Calculated properties

r2SCAN run on tetragonal Sr2AuAg in P4/mmm finished: phonon resistivity ρph perpendicular to c at room temperature = 15.56 μΩ cm, ρph(300 K) along c = 14.47 μΩ cm, electron-phonon coupling parameter = 0.389, electronic mean free path at room temperature = 8.299 nm